We ran PBEsol on HSE06 bands with spin–orbit coupling on SSn (No. 62) (uniaxial strain ε = +1.2% along [001]) and found that its direction-averaged μe at 300 K is 373.2 cm²/(V s), its longitudinal electron mobility (parallel to stress, 300 K) is 366.8 cm²/(V s), its average electron mobility perpendicular to the stress at 300 K is 376.4 cm²/(V s), its μp at 300 K (isotropic average) is 214.5 cm²/(V s), its hole mobility along the stress direction at 300 K is 252.9 cm²/(V s) and its average hole mobility perpendicular to the stress at 300 K is 195.2 cm²/(V s). When SSn (Pnma) is measured, the electron mobility is 92 cm²/(V s) (single crystal, 1.7e+18 carriers per cm³, 298 K, n-type, S-deficient SnS1-x (Sn:S about 1:0.96)). When unstrained SSn (orthorhombic, distorted NaCl, Pnma) is measured, the hole mobility is 90 cm²/(V s) (300 K).

We ran LDA on ZnSb2Te (R3m) and found that its calculated band gap is 0.0 eV.

We ran PET-MAD-S 1.6 (machine-learned potential) on CdSe6Sn5 (No. 12) and found that its lowest optical phonon frequency at Γ (imaginary shown as negative) is -42.98 cm-1.

When Br6KV (No. 216) is calculated with PBEsol, the ν_VRH is 0.409, the aggregate compressional wave velocity VP is 1.916 km s⁻¹, the isotropic aggregate VS is 0.750 km s⁻¹ and the Debye temperature from elastic wave velocities is 79.76 K.